{"compound": "Rb₂Mo(O₂)₄", "space_group": "P2₁/c", "method": "r2SCAN with spin–orbit coupling", "r²SCAN energy gap with spin-orbit interaction [eV]": 1.94}